Calculated properties

K2PtSe2 (#71) (temperature: 300) was studied in r2SCAN, where its r2SCAN BTE 4ph share of heat-carrying phonon scattering at T = 300 K equals 13 % and its phonon mean free path at 50% cumulative lattice thermal conductivity at 300 K (BTE, r2SCAN) equals 20.0 nm.
CaCuAs (#194) (temperature: 300) was studied in r2SCAN, where its r2SCAN BTE 4ph share of heat-carrying phonon scattering at T = 300 K equals 9 % and its phonon mean free path at 50% cumulative lattice thermal conductivity at 300 K (BTE, r2SCAN) equals 23.4 nm.
rhombohedral BTO (temperature: 300) was studied in r2SCAN, where its r2SCAN BTE 4ph share of heat-carrying phonon scattering at T = 300 K equals 6 % and its phonon mean free path at 50% cumulative lattice thermal conductivity at 300 K (BTE, r2SCAN) equals 30.1 nm.
Within r2SCAN, Nb3SbS6 (#193) is found to have a r2SCAN BTE 4ph share of heat-carrying phonon scattering at T = 300 K of 8 %.